Simulation summary

We ran transition-state theory on ωB97M-V//r²SCAN+rVV10 on the reaction butanal → C4H8O* (in which the surface's O-Si bond parts) on amorphous SiO₂ surface with an OH density of 4.1 nm⁻² (cell footprint 1.45 nm², gas pressure set to 10 Pa) (remark: r2SCAN+rVV10 missed its lab check on sticking probabilities; one patch of a glass that a learned potential made; the slab has a lower form; with estimated vibrations) and found that its kB T² d ln k/dT for the reaction from the adsorbed state at 250 °C is 1.99 eV, its lg(k/s⁻¹) for the reaction starting from the adsorbed state, 250 °C is -7.2, its log10 of the reverse rate constant in s⁻¹ at 250 °C is -9.3 and its base-10 logarithm of the reactive sticking coefficient, 250 °C is -14.8.